DFT results

[PBEsol on HSE06 geometries] wurtzite GaN (space group P63mc), Cd on Ga's site next to S on N's site, charge +1, spin 1/2, about C1 symmetry, nucleus: Ga with 4 N at 1.93 to 1.95 Å, 1.95 Å from the atom with the most spin, the lower in isotropic coupling's size of 2 such (remark: the isotropic part lacks core polarization): Fermi contact term for ⁶⁹Ga = -35.0 MHz, dipolar hyperfine coupling T(⁶⁹Ga) (A∥ = A_iso + 2T) = 1.48 MHz
[DFT-HSE06] beta-Ga2O3 (space group C2/m), Mg on Ga's site next to Si on Ga's site, charge +1, spin 1/2, on the Ga site with 4 O at a mean 1.84 Å and the Ga site with 6 O at a mean 2.00 Å, about C1 symmetry, nucleus: Ga with 4 O at 1.83 to 1.87 Å, 4.36 Å from the atom with the most spin (remark: the isotropic part lacks core polarization): Fermi contact term for ⁶⁹Ga = -5.79 MHz, dipolar hyperfine coupling T(⁶⁹Ga) (A∥ = A_iso + 2T) = 1.37 MHz
[DFT-HSE06] cubic GaAs, interstitial Fe (Feᵢ), charge +2, spin 2, about C3v symmetry, nucleus: Ga with 4 As at 2.44 to 2.51 Å, 5.12 Å from the atom with the most spin (remark: the isotropic part lacks core polarization): Fermi contact term for ⁶⁹Ga = -9.07 MHz, dipolar hyperfine coupling T(⁶⁹Ga) (A∥ = A_iso + 2T) = -0.38 MHz
[PBEsol on HSE06 geometries] wurtzite AlN (space group P6₃mc), Ga–vacancy complex (Ga_{Al}–Va_{N}), charge -2, spin 1/2, about Cs symmetry, nucleus: Ga with 3 N at 2.03 to 2.06 Å, part of the defect, 2.75 Å from the atom with the most spin (remark: the isotropic part lacks core polarization): Fermi contact term for ⁶⁹Ga = -99.3 MHz, dipolar hyperfine coupling T(⁶⁹Ga) (A∥ = A_iso + 2T) = -5.91 MHz